When CCHCHCHCC/Ir(100) is calculated with RPBE//rev-vdW-DF2 (remark: the same calculation in rev-vdW-DF2 missed its lab check), the formation energy (against CH4(g) and H2(g)) is 7.62 eV.
We ran rev-vdW-DF2 on AlF2 on the Al-terminated (10-11) surface of Ni2Al3 (remark: this method missed its lab check) and found that its formation energy (against Al(s), HF(g) and H2(g)) is -3.82 eV.
We ran RPBE//rev-vdW-DF2 on CH2CH2OH on Cp-precovered Mo(110) (2.3 Cp/nm²) (1.75 nm² cell) (remark: the same calculation in rev-vdW-DF2 missed its lab check on clean surfaces) and found that its formation energy (against CH4(g), H2O(g) and H2(g)) is 2.87 eV.
When amorphous InGaZnO4 containing an F_i defect (at a site where it rests at charge -1 as a fluoride ion, with F bonded to Zn at 1.98 Å, Zn at 2.10 Å, Zn at 2.28 Å, Fermi level at the conduction band minimum, against ½F2) is calculated with HISS (remark: a learned potential made the glass; not checked against measurements; one site in one model), the formation energy (charge -1) is -4.29 eV.
When interstitial O near the interface of SiO2 on Si0.75Ge0.25(110) strained to Si (1.8 Å into the Si0.75Ge0.25 from interface 1, bonded to 2 Si at charge 0, bonded to 2 Si at charge -2, Fermi level at the VBM of Si0.75Ge0.25, against O2 molecules) is calculated with HISS (remark: one site in one model; not checked against measurements), the formation energy (charge 0) is -3.31 eV, the formation energy (charge -1) is -0.43 eV and the formation energy (charge -2) is 1.27 eV.
When CH3CHI adsorbed on the (0001) surface of Ru precovered with 1.9 chd per nm² (1.59 nm² cell, chd: 1,3-cyclohexadiene) is calculated with rev-vdW-DF2 (remark: this method missed its lab check on clean surfaces; an adsorbed state may be short-lived), the formation energy (against CH4(g), HI(g) and H2(g)) is 2.05 eV.